DFT results

* Zr6N2O (space group Pnnm): r2SCAN a 5.200 Å, lattice constant b 5.656 Å, unit cell dimension c 9.859 Å
* SrRhPF (space group P4/nmm), In_{Rh} defect, 1 out of 8: r2SCAN a 4.097 Å, unit cell dimension c 8.562 Å, mean dopant-site bond length (CN = 4) 2.541 Å, volumetric strain based on volume per atom 2.413 %
* La3NiIn5 (space group P31m): r2SCAN a 7.686 Å, unit cell dimension c 4.664 Å
* MoTaS2Se2 (space group P-6m2): r2SCAN+D3(BJ) a 3.313 Å, unit cell dimension c 12.58 Å
* WMo3Se6Te2 (space group Cm), Bi substituting for Se (site 1 of 3), 1 in 12: r2SCAN+rVV10 a 6.743 Å, lattice constant b 27.14 Å, unit cell dimension c 3.376 Å, mean dopant-site bond length (CN = 3) 2.861 Å, volumetric strain based on volume per atom 1.523 %
* WTi2C2Si (space group P63/mmc), Sb_{Si} defect, 1 out of 8: r2SCAN a 3.093 Å, unit cell dimension c 17.57 Å, mean dopant-site bond length (CN = 6) 2.766 Å, volumetric strain based on volume per atom 1.272 %
* Ga2Al2NP3 (space group P3m1): PBEsol a 3.669 Å, unit cell dimension c 12.13 Å, density ρ 3.527 g/cm³, mean nearest-neighbour (NN) spacing 2.195 Å, minimum nearest-neighbour distance 1.963 Å
* Ta5Co (space group C2/m): PBEsol a 10.12 Å, lattice constant b 3.256 Å, unit cell dimension c 6.290 Å, density ρ 16.27 g/cm³, mean nearest-neighbour (NN) spacing 2.730 Å, lattice parameter β (conventional cell) 108.4 deg
* Au3SnSb2 (space group I4/mmm), Ga_{Sn} defect, 1 out of 5: r2SCAN a 3.997 Å, unit cell dimension c 17.27 Å, mean dopant-site bond length (CN = 6) 2.770 Å, volumetric strain based on volume per atom -0.939 %
* ordered Hf0.5Zr0.5O2 (space group P-4m2), Ta_{Hf} defect, doped with 12.5% tantalum and biaxially strained by +1.2% in the (001) plane: PBEsol a 3.612 Å, unit cell dimension c 5.087 Å, mean dopant-site bond length (CN = 4) 1.981 Å, volumetric strain based on volume per atom -0.843 %
* Cu2HgSiSTe3 (space group Cm): r2SCAN a 8.463 Å, lattice constant b 8.515 Å, unit cell dimension c 7.037 Å
* Na2AcYSe4 (space group P2/m): r2SCAN a 7.390 Å, lattice constant b 4.318 Å, unit cell dimension c 7.503 Å
* LiO2 (space group P21/c): r2SCAN a 4.593 Å, lattice constant b 4.753 Å, unit cell dimension c 6.354 Å
* NaInSb (space group P1), As_{Sb} defect (8-fold site), 1 out of 12: r2SCAN a 4.463 Å, lattice constant b 5.891 Å, unit cell dimension c 7.723 Å, mean dopant-site bond length (CN = 8) 3.034 Å, volumetric strain based on volume per atom -1.400 %
* Mg2Cd2ZnTe5 (space group Cm), Se substituting for Te (site 1 of 5), 1 in 15: r2SCAN a 7.836 Å, lattice constant b 4.524 Å, unit cell dimension c 18.68 Å, mean dopant-site bond length (CN = 4) 2.626 Å, volumetric strain based on volume per atom -1.536 %
* ordered Bi2Se0.5S0.5 (space group P-3m1), I_{Se} defect, 1 out of 6: r2SCAN a 4.236 Å, unit cell dimension c 24.64 Å, mean dopant-site bond length (CN = 3) 3.340 Å, volumetric strain based on volume per atom 3.667 %